According to ωB97M-V//ωB97X-D3(BJ), the gas-phase dissociation TiCl4(PMe3) → TiCl3(PMe3) + Cl (remark: not checked against measurements) has a bond cleavage energy at 0 K of 3.02 eV.